| Crystal | Space group | System | Theory | Remark | Result |
|---|---|---|---|---|---|
| ZrAg4 | Immm | - | HISS | - | density of states N(E) averaged over approximately E$_F$ ± 0.2 eV 0.361 states/eV per atom |
| NbRhNi2 | Pmmn | (001) surface, 13.8 Å film | r2SCAN-L | - | density of states N(E) averaged over approximately E$_F$ ± 0.2 eV 0.685 states/eV per atom |
| TiPdIn | P-62m | (10-10) surface, 4.4 Å film | vdW-DF | - | density of states N(E) averaged over approximately E$_F$ ± 0.2 eV 1.114 states/eV per atom; electron spin polarization in an energy window around E$_F$ 21.28 %; largest local magnetic moment (spin contribution) 0.533 Bohr magnetons |
| AuAg$_4$In | - | (100) thin film, around 13 Å in thickness, indices relative to the ordered structure's axes, outermost Ag exchanged for Pd | MGGAC | doubtful | density of states N(E) averaged over approximately E$_F$ ± 0.2 eV 0.295 states/eV per atom |
| SrCoGe$_2$ | R-3m, No. 166 | - | vdW-DF-cx | - | density of states N(E) averaged over approximately E$_F$ ± 0.2 eV 0.765 states/eV per atom; mean magnitude of the group velocity on the Fermi surface 3.208 10⁵ m/s; electron spin polarization in an energy window around E$_F$ -18.43 %; largest local magnetic moment (spin contribution) 0.320 Bohr magnetons |
| (100)-oriented Ti$_2$TaAl$_9$ surface | C2/m, No. 12 | 20.5 Å thick | HSE06 | - | density of states N(E) averaged over approximately E$_F$ ± 0.2 eV 0.324 states/eV per atom |
| (010)-oriented Ti$_4$CoAl$_3$ surface | Cm, No. 8 | 6.0 Å thick | HISS | - | density of states N(E) averaged over approximately E$_F$ ± 0.2 eV 0.511 states/eV per atom |
| WSb$_2$S | C2/m, No. 12 | - | N12 | - | density of states N(E) averaged over approximately E$_F$ ± 0.2 eV 0.168 states/eV per atom |
| Nb3WMo2 | Imma | (001) surface, 6.8 Å film | r2SCAN+SOC | - | density of states N(E) averaged over approximately E$_F$ ± 0.2 eV 1.016 states/eV per atom |
| (100)-oriented Ti$_2$Pd$_2$In surface | P4/mbm, No. 127 | 3.7 Å thick | LDA | - | density of states N(E) averaged over approximately E$_F$ ± 0.2 eV 1.599 states/eV per atom |
| (11-20)-oriented ordered Hf$_{1.5}$Zr$_{0.5}$CN surface | R3m, No. 160 | 4.8 Å thick | HSE06 | - | density of states N(E) averaged over approximately E$_F$ ± 0.2 eV 0.217 states/eV per atom |
| (100)-oriented Hf$_2$Al surface | I4/mcm, No. 140 | 16.9 Å thick | BLYP | - | density of states N(E) averaged over approximately E$_F$ ± 0.2 eV 0.986 states/eV per atom |